DFT results

Crystal  Symmetry  Case  Functional  Remark  Computed VBM–CBM gap [eV]
Zr₂SSe₂Te  P3m1, trigonal  -  DFT (LDA)  -  0.00
WMoO4  Cmmm  -1.5% uniaxial strain along [001]  PBEsol+DMFT  -  0.00
AlB₃P₂As₂  P3m1, trigonal  +2% biaxial (0001) strain at constant perpendicular cell length  hybrid DFT (HSE06)  doubtful  0.32
RbZnP  P6₃/mmc, hexagonal  -  TASK  -  1.94
NaAgGa₂Te₄  I4̄, tetragonal  under biaxial strain of -0.75% in the (001) plane  hybrid DFT (HSE06)  -  1.64
Al₂BP₃  I4̄m2, tetragonal  -  TASK  -  1.53
Mg3BN3  P4/mmm  started as Pmmm  DD-RSH-CAM  -  1.87
V2PdAsS4  P-3m1  -  hybrid DFT (HSE06)  -  0.00
MgTiF₆  R3̄, rhombohedral  -  DFT (r2SCAN)  -  5.35
KrH2  P42/mnm  -  evGW0@r2SCAN  -  13.78
WRuIrCo  Pmmm  -  r2SCAN+rVV10  -  0.00
BaV₂PdO₈  P3̄, trigonal  under biaxial strain of +2% in the (112̄0) plane  vdW-DF2  -  1.51
Ge₂ZrTiO₈  Cmm2, orthorhombic  -  DFT (LDA)  -  1.63
TaMo₂Ga  P4/mmm, tetragonal  -  WC  -  0.00
Ca2SiO4  Pbam  -  DD-RSH-CAM  -  6.95
MgHgTe₂  P4̄m2, tetragonal  -  B3LYP+SOC  -  1.21